r2SCAN+SOC gives Zn substituting for In (site 1 of 2) in In2Al4N3P3 [P1] (1 in 4) (remark: doubtful: it includes the strain energy of another functional's geometry) a substitutional energy of -1.3 eV.

LDA predicts that a neutral Sc vacancy in ScGe3 [Cmcm] (32-atom cell) has a mean density of states in a window of roughly ±0.4 eV centred on E$_{F}$ of 0.408 states/eV per atom.

optB88-vdW gives the tungsten molybdenum carbide W$_{4}$MoC$_{5}$ [P$\bar{6}$m2] a bulk modulus B of 376 GPa.

r2SCAN+rVV10 predicts that CrRh$_{2}$ intermetallic [Cmcm] (remark: doubtful: it includes the strain energy of another functional's geometry) has a ΔH$_{f}$ of 0.0 eV/atom.